First-principles data

## [WOF₂(OH)₂]⁻(aq), distorted trigonal bipyramidal, doublet
B3LYP-D4/C-PCM with no outer waters results
O–H bond length for the most positively charged H: 0.971 angstrom
zero-point energy correction: 87.0 kJ mol⁻¹
coordination number of tungsten: 5

## [VO₂(C₂H₅NO₂)₂(H₂O)]+ in water, trigonal bipyramidal, singlet, ligand bound by 2 carboxyl O, protonated at amine N ×2; ligand, in any protonation state: glycinate
B3LYP-D4/C-PCM with no outer waters results
O–H bond length for the most positively charged H: 0.971 angstrom
zero-point energy correction: 523.1 kJ mol⁻¹
coordination number of vanadium: 5

## [TeO(C₂H₅NO₂)(OH)₂] in aqueous solution, seesaw, singlet, ligand bound by 1 carboxyl O, protonated at amine N; ligand, in any protonation state: glycinate
B3LYP-D4/C-PCM with no outer waters results
O–H bond length for the most positively charged H: 0.975 angstrom
zero-point energy correction: 290.5 kJ mol⁻¹
coordination number of tellurium: 4

## triply charged cation [Ir(C₃H₄N₂)(H₂O)₅]³⁺ in water, octahedral, singlet, ligand bound by 1 ring N, protonated at ring N; ligand, in any protonation state: imidazole
B3LYP-D4/C-PCM with no outer waters results
O–H bond length for the most positively charged H: 0.975 angstrom
zero-point energy correction: 539.5 kJ mol⁻¹
coordination number of iridium: 6

## aqueous [Mo(C4H3O6)(OH)(H2O)2], octahedral, triplet, ligand bound by 1 alcohol O and 2 carboxyl O, protonated at alcohol O; ligand, in any protonation state: L-tartrate
B3LYP-D4/C-PCM with no outer waters results
O–H bond length for the most positively charged H: 0.974 angstrom
zero-point energy correction: 376.0 kJ mol⁻¹
coordination number of molybdenum: 6

## [Hf(C₂H₃NO₂)(OH)₄]2− in water, distorted octahedral, singlet, ligand bound by 1 O on N and 1 carbonyl O; ligand, in any protonation state: acetohydroxamate
B3LYP-D4/C-PCM with no outer waters results
O–H bond length for the most positively charged H: 0.967 angstrom
zero-point energy correction: 268.8 kJ mol⁻¹
coordination number of hafnium: 6

## [Co(C₃H₂O₄)₂(H₂O)₂]⁻(aq), octahedral, singlet, ligand bound by 4 carboxyl O; ligand, in any protonation state: malonate
B3LYP-D4/C-PCM with no outer waters results
O–H bond length for the most positively charged H: 0.973 angstrom
zero-point energy correction: 426.5 kJ mol⁻¹
coordination number of cobalt: 6

## [Pd(C₂H₈N₂)(OH)(H₂O)]+ in water, square planar, singlet, ligand bound by 2 amine N; ligand, in any protonation state: ethylenediamine
B3LYP-D4/C-PCM with no outer waters results
O–H bond length for the most positively charged H: 0.973 angstrom
zero-point energy correction: 405.8 kJ mol⁻¹
coordination number of palladium: 4

## [PtCl(OH)₂(H₂O)]⁻(aq), square planar, singlet
B3LYP-D4/C-PCM with no outer waters results
O–H bond length for the most positively charged H: 0.973 angstrom
zero-point energy correction: 136.3 kJ mol⁻¹
coordination number of platinum: 4